| crystal | case | theory | remark | result |
|---|---|---|---|---|
| CoSi(100), Co/Si-terminated: cyclo[CH(SiH2)CHCHCHCH]* → cyclo[CH(SiH)CHCHCHCH]* + H* | - | harmonic transition-state theory on optB88-vdW//rev-vdW-DF2 | the same calculation in rev-vdW-DF2 missed its lab check on barriers | log10 k_fwd (s⁻¹) at 200 °C 9.8; log10 k_fwd (s⁻¹) at 300 °C 10.5; log10 k_fwd (s⁻¹) at 400 °C 11.0 |
| SiH2Br(a) → SiH2(a) + Br(a) on the Si-terminated (10-12) face of NbSi2 | - | harmonic transition-state theory on RPBE//rev-vdW-DF2 | no saddle, as the path falls straight to the products | log10 k_fwd (s⁻¹) at 200 °C 9.6; log10 k_fwd (s⁻¹) at 300 °C 10.2; log10 k_fwd (s⁻¹) at 400 °C 10.5; common logarithm of the rate constant of the back reaction in s⁻¹ per site, at 300 °C and unit coverages 5.4 |
| surface reaction W(CH3)* + O* ⟶ W(CH2)* + OH* on the W(110) slab | - | harmonic transition-state theory on rev-vdW-DF2 | this method missed its lab check on barriers | base-10 logarithm of the per-site forward rate constant in s⁻¹ at 200 °C and unit coverages -1.5; base-10 logarithm of the per-site forward rate constant in s⁻¹ at 300 °C and unit coverages 0.7; base-10 logarithm of the per-site forward rate constant in s⁻¹ at 400 °C and unit coverages 2.3; common logarithm of the rate constant of the back reaction in s⁻¹ per site, at 300 °C and unit coverages 9.5 |
| AlH2(acac)* decomposition to AlH2* and acac* over Al/Ni-terminated NiAl(110) | acac: acetylacetonate | harmonic transition-state theory on RPBE//rev-vdW-DF2 | - | log10 k_fwd (s⁻¹) at 200 °C -6.2; log10 k_fwd (s⁻¹) at 300 °C -2.9; log10 k_fwd (s⁻¹) at 400 °C -0.5; common logarithm of the rate constant of the back reaction in s⁻¹ per site, at 300 °C and unit coverages 7.7; log10 of the reactive uptake coefficient per gas-surface collision at T = 300 °C -12.1 |
| the reaction chd* → cyclo[CH2CHCHCHCHCH]* + H* on Mo(110) | chd: 1,3-cyclohexadiene | harmonic transition-state theory on RPBE//rev-vdW-DF2 | - | log10 k_fwd (s⁻¹) at 200 °C 11.2; log10 k_fwd (s⁻¹) at 300 °C 11.5; log10 k_fwd (s⁻¹) at 400 °C 11.8; common logarithm of the rate constant of the back reaction in s⁻¹ per site, at 300 °C and unit coverages 5.9; log10 of the reactive uptake coefficient per gas-surface collision at T = 300 °C 0.0 |
| the reaction Ru(dmpd)2* → Ru(CH3C(CH)CHC(CH2)CH3)(dmpd)* + H* on Ru(0001) precovered with 5.0 H per nm² | 1.59 nm² cell, dmpd: 2,4-dimethylpentadienyl | harmonic transition-state theory on RPBE//rev-vdW-DF2 | the search may have missed a lower arrangement of the layer; the barrier may be too low, as DFT didn't follow the whole path; no saddle, as the path falls straight to the products; may be too fast, as any rise to the separated fragments isn't counted; the reactant is unbound in this method, so this means little | log10 k_fwd (s⁻¹) at 200 °C 6.3; log10 k_fwd (s⁻¹) at 300 °C 7.4; log10 k_fwd (s⁻¹) at 400 °C 8.2 |
| surface reaction Si3H8* + F* → SiH3SiH2SiH2* + HF* on the Si-terminated (112) surface of tetragonal MoSi2 | - | harmonic transition-state theory on r2SCAN+rVV10//rev-vdW-DF2 | the same calculation in rev-vdW-DF2 missed its lab check on barriers | base-10 logarithm of the per-site forward rate constant in s⁻¹ at 200 °C and unit coverages -8.9; base-10 logarithm of the per-site forward rate constant in s⁻¹ at 300 °C and unit coverages -5.3; base-10 logarithm of the per-site forward rate constant in s⁻¹ at 400 °C and unit coverages -2.7; common logarithm of the rate constant of the back reaction in s⁻¹ per site, at 300 °C and unit coverages 2.0 |
| CH3NC(CH2)N* → CH2CN* + CH3N* on Al-terminated RuAl(100) | - | harmonic transition-state theory on r2SCAN+rVV10//rev-vdW-DF2 | the same calculation in rev-vdW-DF2 missed its lab check on barriers | log10 k_fwd (s⁻¹) at 200 °C -2.1; log10 k_fwd (s⁻¹) at 300 °C 0.7; log10 k_fwd (s⁻¹) at 400 °C 2.6; common logarithm of the rate constant of the back reaction in s⁻¹ per site, at 300 °C and unit coverages 8.2 |